DFT results

tungsten molybdenum telluride (WMoTe4) (No. 11), neutral O interstitial defect (O(i)), 24-atom cell; rVV10; displacement d_max of the most displaced host atom 1.343 Å
SbI3Cl5F3 (No. 1); PBE+D3(BJ); ΔEf -1.01 eV per atom
SnZn2GeO6 (No. 146), neutral Zn antisite on the Ge site (Zn(Ge)), 40-atom cell; PBE; average outward displacement of the defect's nearest neighbors 0.122 Å; displacement d_max of the most displaced host atom 0.188 Å
Co2PtNiAl4 intermetallic (No. 123), (110)-oriented surface, 6.0 Å film; PET-OMat-S (machine-learned potential); E_surf 1.73 J m-2